Computed values

Within r²SCAN+rVV10, Bi8Sb [No. 164] is found to have a ρ_calc of 9.94 g/cm³, an energy relative to competing phases of 57 meV per atom, an atomization energy per atom of 2.52 eV atom⁻¹ and a density of states at the Fermi level of 0.61 per eV per atom. CaPb5 [No. 65] was studied in r²SCAN, where its ρ_calc equals 9.78 g/cm³, its energy relative to competing phases equals 50 meV per atom, its atomization energy per atom equals 2.92 eV atom⁻¹ and its density of states at the Fermi level equals 0.47 per eV per atom. In the lab, Cu2HgSiTe4 (stannite, I-42m) shows a density of 6.551 g/cm³ (300 K, X-ray). Within r²SCAN+rVV10, Cu2HgSiTe4 [No. 31] is found to have a ρ_calc of 6.53 g/cm³, an energy relative to competing phases of 4 meV per atom and an atomization energy per atom of 3.10 eV atom⁻¹. Measurements on Ca5Al2Sb6 (Pbam) find a density of 4.31 g/cm³ (theoretical density from unit cell). Within r²SCAN, Ca5Al2Sb6 [No. 55] is found to have a ρ_calc of 4.29 g/cm³, an energy relative to competing phases of -17 meV per atom and an atomization energy per atom of 3.48 eV atom⁻¹. Within r²SCAN, PrCuAl [P-62m] is found to have a ρ_calc of 6.15 g/cm³, an energy relative to competing phases of -3 meV per atom and a density of states at the Fermi level of 0.66 per eV per atom. Li2YAg2Te4 [No. 164] was studied in optB86b-vdW, where its ρ_calc equals 5.89 g/cm³, its energy relative to competing phases equals 42 meV per atom and its density of states at the Fermi level equals 0.40 per eV per atom. Within r²SCAN, LiAgCdSnSe4 [No. 7] is found to have a ρ_calc of 5.05 g/cm³, an energy relative to competing phases of -6 meV per atom and an atomization energy per atom of 3.04 eV atom⁻¹. Within r²SCAN+rVV10, ScZrSb2 [No. 123] is found to have a ρ_calc of 6.35 g/cm³, an energy relative to competing phases of 56 meV per atom, an atomization energy per atom of 4.87 eV atom⁻¹ and a density of states at the Fermi level of 0.48 per eV per atom. Within r²SCAN, Na3SrTa4O12 [No. 204] is found to have a ρ_calc of 7.37 g/cm³, an energy relative to competing phases of -9 meV per atom, an atomization energy per atom of 6.53 eV atom⁻¹ and a density of states at the Fermi level of 0.15 per eV per atom. FeCr(BO3)2 [No. 148] was studied in r²SCAN+U, where its ρ_calc equals 4.24 g/cm³ and its energy relative to competing phases equals 0 meV per atom. Sn2S [No. 74] was studied in r²SCAN, where its ρ_calc equals 4.29 g/cm³, its energy relative to competing phases equals 178 meV per atom, its atomization energy per atom equals 3.31 eV atom⁻¹ and its density of states at the Fermi level equals 0.03 per eV per atom. CaPr2ErZn2 [No. 123] was studied in r²SCAN, where its ρ_calc equals 5.96 g/cm³, its energy relative to competing phases equals 19 meV per atom and its density of states at the Fermi level equals 0.73 per eV per atom.